## triclinic Ti9O17 (space group No. 2), +2% biaxial strain in the (010) plane
HSE06 results
density of states within about 0.4 eV of the Fermi level: 0.248 states/eV per atom
energy relative to the unstrained cell: 9.529 meV/atom
mean in-plane stress, positive in tension: 6.836 GPa